r2SCAN gives La migration by the vacancy mechanism in TaN (P-62m) (on Ta's site, paired with a vacancy of Ta) (remark: this method missed its lab check; may not be converged with the cell's size; a structure wasn't relaxed in its final electronic state) an extrinsic diffusion activation energy (fixed vacancy concentration) of 4.75 eV.
RPBE on r²SCAN geometries gives vacancy-mediated migration of Mn in tungsten semicarbide (P-31m) (substituting for W, as a complex with a vacant W site) (remark: the same calculation in r2SCAN missed its lab check; a lower path may be missing) an extrinsic diffusion activation energy (fixed vacancy concentration) of 2.52 eV.
RPBE on r²SCAN geometries predicts that Os migration by the vacancy mechanism in CuAl2 (I4/mcm) (on Al's site, paired with a vacancy of Al) (remark: the same calculation in r2SCAN missed its lab check) has an extrinsic diffusion activation energy (fixed vacancy concentration) of 0.73 eV.
optB86b-vdW on r²SCAN geometries gives vacancy-mediated migration of La in molybdenum mononitride (Pnma) (on the Mo site, paired with a V_Mo, axes b < c < a) (remark: the same calculation in r2SCAN missed its lab check; the perfect host can distort, which makes this less sure; a structure wasn't relaxed in its final electronic state) an extrinsic diffusion activation energy (fixed vacancy concentration) of 2.02 eV.
PBEsol on r²SCAN geometries predicts that vacancy-mediated migration of Cr in diniobium nitride (P-31m) (substituting for Nb, as a complex with a vacant Nb site) (remark: the same calculation in r2SCAN missed its lab check) has an extrinsic diffusion activation energy (fixed vacancy concentration) of 2.87 eV.
PBEsol on r²SCAN geometries gives vacancy-mediated migration of Ca in trinickel silicide (Pm-3m) (substituting for Ni, as a complex with a vacant Ni site) (remark: the same calculation in r2SCAN missed its lab check) an extrinsic diffusion activation energy (fixed vacancy concentration) of 0.66 eV.
r2SCAN predicts that vacancy-mediated migration of Be in titanium silicocarbide (P63/mmc) (substituting for Si, as a complex with a vacant Si site) (remark: this method missed its lab check) has an extrinsic diffusion activation energy (fixed vacancy concentration) of 0.79 eV.
optB86b-vdW on r²SCAN geometries predicts that Ge migration by the vacancy mechanism in MoP (P-6m2) (on P's site, paired with a vacancy of P) (remark: the same calculation in r2SCAN missed its lab check) has an extrinsic diffusion activation energy (fixed vacancy concentration) of 1.88 eV.
PBEsol on r²SCAN geometries predicts that vacancy-mediated migration of W in titanium trialuminide (I4/mmm) (begun from W on an Al site and an Al vacancy, lowest pair configuration with W relocated to an Ti site) (remark: the same calculation in r2SCAN missed its lab check; a lower, disordered structure isn't counted; an upper bound) has an extrinsic diffusion activation energy (fixed vacancy concentration) of 0.80 eV.
RPBE on r²SCAN geometries predicts that Ag migration by the vacancy mechanism in IrAl (Pm-3m) (on Ir's site, paired with a vacancy of Ir) (remark: the same calculation in r2SCAN missed its lab check; an upper bound) has an extrinsic diffusion activation energy (fixed vacancy concentration) of 4.23 eV.
r2SCAN predicts that vacancy-mediated migration of K in ditantalum nitride (P-31m) (substituting for Ta, as a complex with a vacant Ta site) (remark: this method missed its lab check) has an extrinsic diffusion activation energy (fixed vacancy concentration) of 3.53 eV.
PBEsol on r²SCAN geometries predicts that vacancy-mediated migration of Zr in tungsten disilicide (I4/mmm) (substituting for W, as a complex with a vacant W site) (remark: the same calculation in r2SCAN missed its lab check; may not be converged with the cell's size; an upper bound) has an extrinsic diffusion activation energy (fixed vacancy concentration) of 6.71 eV.
RPBE on r²SCAN geometries predicts that Rh migration by the vacancy mechanism in CoSi2 (Fm-3m) (on Co's site, paired with a vacancy of Co) (remark: the same calculation in r2SCAN missed its lab check; an upper bound) has an extrinsic diffusion activation energy (fixed vacancy concentration) of 2.20 eV.
PBEsol on r²SCAN geometries gives vacancy-mediated migration of La in trimolybdenum silicide (Pm-3n) (substituting for Mo, as a complex with a vacant Mo site) (remark: the same calculation in r2SCAN missed its lab check) an extrinsic diffusion activation energy (fixed vacancy concentration) of 1.90 eV.
PBEsol on r²SCAN geometries gives vacancy-mediated migration of Cr in Mo3Al (Pm-3n) (substituting for Mo, as a complex with a vacant Mo site) (remark: the same calculation in r2SCAN missed its lab check; an upper bound) an extrinsic diffusion activation energy (fixed vacancy concentration) of 3.11 eV.
optB86b-vdW on r²SCAN geometries gives vacancy-mediated migration of Sb in tantalum monocarbide (Fm-3m) (substituting for Ta, as a complex with a vacant Ta site) (remark: the same calculation in r2SCAN missed its lab check) an extrinsic diffusion activation energy (fixed vacancy concentration) of 5.12 eV.
PBEsol on r²SCAN geometries gives vacancy-mediated migration of Ti in palladium silicide (P-62m) (substituting for Pd, as a complex with a vacant Pd site) (remark: the same calculation in r2SCAN missed its lab check) an extrinsic diffusion activation energy (fixed vacancy concentration) of 1.42 eV.
PBEsol on r²SCAN geometries gives vacancy-mediated migration of Ir in purple gold (Fm-3m) (substituting for Al, as a complex with a vacant Al site) (remark: the same calculation in r2SCAN missed its lab check) an extrinsic diffusion activation energy (fixed vacancy concentration) of 0.53 eV.
r2SCAN predicts that Sc migration by the vacancy mechanism in NbN (P-6m2) (on Nb's site, paired with a vacancy of Nb) (remark: this method missed its lab check) has an extrinsic diffusion activation energy (fixed vacancy concentration) of 2.51 eV.
RPBE on r²SCAN geometries predicts that Sb migration by the vacancy mechanism in TiC (Fm-3m) (on C's site, paired with a vacancy of C) (remark: the same calculation in r2SCAN missed its lab check) has an extrinsic diffusion activation energy (fixed vacancy concentration) of 2.50 eV.
optB86b-vdW on r²SCAN geometries gives Ca migration by the vacancy mechanism in RuAl (Pm-3m) (on Al's site, paired with a vacancy of Al) (remark: the same calculation in r2SCAN missed its lab check; an upper bound; the vacancy wasn't relaxed in its final electronic state) an extrinsic diffusion activation energy (fixed vacancy concentration) of 2.81 eV.
PBEsol on r²SCAN geometries gives vacancy-mediated migration of Cd in titanium disilicide (Cmcm) (Si-site substitution plus Si vacancy, a < c < b cell convention) (remark: the same calculation in r2SCAN missed its lab check) an extrinsic diffusion activation energy (fixed vacancy concentration) of 0.64 eV.
optB86b-vdW on r²SCAN geometries gives vacancy-mediated migration of Ga in TiTaN2 (I41/amd) (ordered alloy, substitutional on the N site, paired with a N vacancy) (remark: the same calculation in r2SCAN missed its lab check) an extrinsic diffusion activation energy (fixed vacancy concentration) of 2.11 eV.
PBEsol on r²SCAN geometries gives vacancy-mediated migration of Ti in Nb4N3 (I4/mmm) (substituting for Nb, as a complex with a vacant Nb site) (remark: the same calculation in r2SCAN missed its lab check) an extrinsic diffusion activation energy (fixed vacancy concentration) of 3.61 eV.
r2SCAN gives vacancy-mediated migration of In in niobium diboride (P6/mmm) (substituting for Nb, as a complex with a vacant Nb site) (remark: this method missed its lab check; the ideal crystal is unstable in this method) an extrinsic diffusion activation energy (fixed vacancy concentration) of 5.42 eV.
PBEsol on r²SCAN geometries predicts that V migration by the vacancy mechanism in TiSi (Pnma) (on Ti's site, paired with a vacancy of Ti, axes b < c < a) (remark: the same calculation in r2SCAN missed its lab check) has an extrinsic diffusion activation energy (fixed vacancy concentration) of 3.33 eV.
PBEsol on r²SCAN geometries predicts that vacancy-mediated migration of In in tungsten carbide (P-6m2) (substituting for W, as a complex with a vacant W site) (remark: the same calculation in r2SCAN missed its lab check) has an extrinsic diffusion activation energy (fixed vacancy concentration) of 3.37 eV.
optB86b-vdW on r²SCAN geometries gives Zr migration by the vacancy mechanism in MoSi2 (I4/mmm) (on Mo's site, paired with a vacancy of Mo) (remark: the same calculation in r2SCAN missed its lab check; may not be converged with the cell's size; an upper bound) an extrinsic diffusion activation energy (fixed vacancy concentration) of 5.62 eV.
r2SCAN gives vacancy-mediated migration of Rh in zirconium diboride (P6/mmm) (substituting for Zr, as a complex with a vacant Zr site) (remark: this method missed its lab check; may not be converged with the cell's size) an extrinsic diffusion activation energy (fixed vacancy concentration) of 4.20 eV.
PBEsol on r²SCAN geometries predicts that vacancy-mediated migration of Mn in vanadium mononitride (P-6m2) (substituting for N, as a complex with a vacant N site) (remark: the same calculation in r2SCAN missed its lab check; a lower path may be missing) has an extrinsic diffusion activation energy (fixed vacancy concentration) of 2.81 eV.
r2SCAN predicts that vacancy-mediated migration of Sn in ScAl (Pm-3m) (substituting for Al, as a complex with a vacant Al site) (remark: this method missed its lab check; the whole cell distorts, so it may depend on the cell's size; an upper bound) has an extrinsic diffusion activation energy (fixed vacancy concentration) of 2.50 eV.
optB86b-vdW on r²SCAN geometries gives vacancy-mediated migration of Cd in molybdenum monocarbide (P-6m2) (substituting for Mo, as a complex with a vacant Mo site) (remark: the same calculation in r2SCAN missed its lab check) an extrinsic diffusion activation energy (fixed vacancy concentration) of 2.77 eV.